Compound & Space group & Theory & Lattice constant a [Å] & Density [g/cm³] & Mean distance to the nearest neighbour [Å] & measured \\
\hline
BaO & F-43m & DFT-r2SCAN & 5.925 & 4.896 & 2.566 & BaO (rock salt, Fm-3m): density = 6.001 g/cm³ (296 K, X-ray density) \\